Formula & measured & Method & Remark & Result \\
\hline
Cu(111) [Fm-3m]/BAs(111)B [F-43m] stack & - & r2SCAN+rVV10 with HSE06 band edges & this method failed a lab check: a barrier's change between two metals on one substrate & electron barrier 1.64 eV; hole barrier 0.117 eV \\
Pd(001)/Ta$_2$O$_5$(100) interface & - & r2SCAN+rVV10 with HSE06 band edges & - & electron barrier 1.08 eV \\
C(0001) [P6$_3$/mmc]/AlInAs$_2$(100) [P-4m2] [zincblende (110)] stack, coincidence cell 2 & - & r2SCAN+rVV10 with HSE06 band edges & this method failed a lab check: a barrier's change between two metals on one substrate & electron barrier 0.551 eV; hole barrier 0.847 eV \\
Fm-3m Pb(110) on P3121 Te(10-10) & - & r2SCAN+rVV10 with HSE06 band edges & this method failed a lab check: a barrier's change between two metals on one substrate & electron barrier 0.280 eV; hole barrier 0.132 eV \\
Pt$_2$Ge/InGaAs$_2$(110) interface & - & r2SCAN with HSE06 band edges & this method failed a lab check: a barrier's change between two contacts on one III–V crystal; this method failed a lab check: a barrier's change between two nitrides or other such compounds on Si or Ge & electron barrier -0.0808 eV; hole barrier 0.600 eV \\
Ni(001)/BeO(10−10) interface & - & r2SCAN+rVV10 with HSE06 band edges & - & electron barrier 5.22 eV \\
TiN(001)/corundum-structured In$_2$O$_3$(01−12) interface & - & r2SCAN+rVV10 with HSE06 band edges & - & electron barrier -0.776 eV \\
Ti$_5$Se$_4$(100) [I4/m]/ZnTe(110) [F-43m] stack & - & r2SCAN+rVV10 with HSE06 band edges & this method failed a lab check: a barrier's change between two metals on one substrate & electron barrier 1.04 eV; hole barrier 0.995 eV \\
RhGe/ZnS(001) interface & - & r2SCAN with HSE06 band edges & this method failed a lab check: a barrier's change between two contacts on one III–V crystal; this method failed a lab check: a barrier's change between two nitrides or other such compounds on Si or Ge & electron barrier 1.61 eV; hole barrier 1.75 eV \\
Ni$_3$S$_2$(10-11) [R32]/YN(100) [Fm-3m] stack & - & r2SCAN+rVV10 with HSE06 band edges & this method failed a lab check: a barrier's change between two metals on one substrate & electron barrier 0.346 eV; hole barrier 0.718 eV \\
WN(10-10) [P-6m2]/ZnIn$_2$Se$_4$(100) [I-4] stack & - & r2SCAN+rVV10 with HSE06 band edges & this method failed a lab check: a barrier's change between two metals on one substrate & electron barrier 0.0354 eV; hole barrier 1.78 eV \\
Dy(10-10) [P6$_3$/mmc]/Ba$_2$ZrO$_4$(001) [I4/mmm] stack & - & r2SCAN+rVV10 with HSE06 band edges & this method failed a lab check: a barrier's change between two metals on one substrate; 4f levels left out & electron barrier 0.243 eV; hole barrier 4.37 eV \\
Ir$_3$Ge$_7$(110) [Im-3m]/InAs(110) [F-43m] stack & - & r2SCAN+rVV10 with HSE06 band edges & this method failed a lab check: a barrier's change between two metals on one substrate & electron barrier -0.283 eV; hole barrier 0.574 eV \\
ZrSi$_2$/InAlP$_2$(001) interface & - & r2SCAN with HSE06 band edges & this method failed a lab check: a barrier's change between two contacts on one III–V crystal; this method failed a lab check: a barrier's change between two nitrides or other such compounds on Si or Ge & electron barrier 1.17 eV; hole barrier 1.07 eV \\
PrCd(100) [Pm-3m]/KN$_3$(001) [I4/mcm] stack & - & r2SCAN+rVV10 with HSE06 band edges & this method failed a lab check: a barrier's change between two metals on one substrate; 4f levels left out & electron barrier 2.12 eV; hole barrier 3.40 eV \\
Al(111) [Fm-3m]/InP(111)A [F-43m] stack, coincidence cell 4 & Al on InP: Schottky barrier for electrons = 0.52 eV ((110) face, 300 K, n-type, chemically etched surface, C-V), Schottky barrier for holes = 0.62 eV (single crystal, (100) face, in situ cleaned, p-type, XPS) & r2SCAN+rVV10 with HSE06 band edges & this method failed a lab check: a barrier's change between two metals on one substrate & electron barrier 0.815 eV; hole barrier 0.567 eV \\